First-principles data

hexagonal Ga2S3 (P61) was studied in MGGAC, where its calculated minimum direct energy gap equals 2.980 eV. Experimentally, Ga2S3 (Cc) has a band gap of 3.2 eV.